- YNiGa2 (space group Cmcm): PBEsol bulk modulus B0 103 GPa